DFT-LDA run on Ca2NbN3 [C2/c] finished: conduction-band effective mass = 0.47 m0
r2SCAN meta-GGA run on Al2InGa5As7Sb [Pm] finished: average distance between In and its 4 nearest neighbours = 2.643 Å, average distance between Al and its 4 nearest neighbours = 2.499 Å
BEEF-vdW run on Ti2RhGa3 [P63/mmc], Si substituting for Ga (11-fold site), 1 in 18 finished: DOS within ~0.4 eV of E_F = 0.588 states/eV per atom
r2SCAN meta-GGA run on Mg2LaAg [F-43m], K substituting for La, 1 in 8 finished: substitution energy = 2.09 eV
r2SCAN meta-GGA run on AgCu6 [R-3] finished: DOS within ~0.2 eV of E_F = 0.296 states/eV per atom
r2SCAN meta-GGA run on SrCa3O4 [Pm-3m], substitutional Sc on the Sr site, 1/4 substitution finished: unit-cell edge length a = 4.841 Å, avg. dopant–NN distance (6 neighbors) = 2.216 Å, volume change per atom = -3.646 %
OFR2 run on ScPtGa [Pnma], substitutional Ta on the Sc site, 1/8 substitution finished: DOS within ~0.4 eV of E_F = 0.497 states/eV per atom
r2SCAN meta-GGA run on YMn2Ga4 [I4/mmm], (101) surface, 12.1 Å film finished: average nearest-neighbor distance = 2.624 Å, film thickness (nucleus to nucleus) = 10.90 Å, shortest nearest-neighbor distance = 2.456 Å
MACE-MPA-0 (machine-learned potential) run on CaPdPtAu4 [I-4m2] finished: V/N = 19.1 Å3/atom
r2SCAN meta-GGA run on HgZn2Te3 [Cc], (010) surface, 13.2 Å film finished: ionization energy = 5.30 eV
DFT-LDA run on Ca2Pd3Sn2 [R3m] (remark: doubtful: it includes the strain energy of another functional's geometry) finished: E_form = -0.74 eV atom⁻¹
GGA-PBEsol run on Cu3Al4 [R3m], (11-20)-oriented surface, 6.8 Å thick (remark: doubtful) finished: DOS within ~0.2 eV of E_F = 0.453 states/eV per atom